With DD-PBE0 on HSE06 geometries, we obtain for interstitial O paired with Sn incorporated on the Ga sublattice (O_i–Sn_Ga) in β-Ga2O3 (charge 0, spin 1/2, on the Ga site with 6 O at a mean 2.00 Å, about C1 symmetry, nucleus: Ga with 6 O at 1.86 to 2.20 Å, 3.37 Å from the atom with the most spin) (remark: this charge is never the stable one) a CQ(⁶⁹Ga) of -25.1 MHz and a N↑ − N↓ in the atom's Voronoi cell of -0.002 electrons. With DD-PBE0 on HSE06 geometries, we obtain for Pd incorporated on the Ga sublattice (PdGa) in GaN (charge -1, spin 1, about Cs symmetry, nucleus: Ga with 4 N at 1.91 to 1.95 Å, 3.19 Å from the atom with the most spin) a CQ(⁶⁹Ga) of -8.28 MHz and a N↑ − N↓ in the atom's Voronoi cell of 0.005 electrons.